First-principles data

1. O atom transfer from adsorbed CO₂ to the Al-terminated NiAl(100) surface, leaving CO*: r²SCAN+rVV10//rev-vdW-DF2 (remark: the same calculation in rev-vdW-DF2 missed its lab check) activation barrier from the adsorbed reactant 0.73 eV, energy of the transition state relative to the gas-phase reactant -1.67 eV
2. reaction Co(iPr-amd)2* → Co(CH3CH(CH3)NC(CH3)NC(CH3)CH3)(iPr-amd)* + H* on Co/Si-terminated CoSi(100) precovered with 3.8 I per nm², 1.56 nm² cell, iPr-amd: N,N'-diisopropylacetamidinate: RPBE//rev-vdW-DF2 (remark: the program warned about an electronic state; the search may have missed a lower arrangement of the layer; may be bound too weakly, as this method favours another spin; the reactant is unbound in this method, so this means little) activation barrier from the adsorbed reactant 1.62 eV